First-principles data

DFT (PBE) gives Ba₂PtAuAs₂ in P6̄m2 ((112̄0) plane strained biaxially by +0.75%) a calculated E_g of 0.00 eV.
In the lab, unstrained GaP (phase not stated) shows a band gap of 2.24 eV (indirect, approximate). LAK predicts that GaP in F4̄3m (constrained to the InP lattice) has a calculated E_g of 0.51 eV.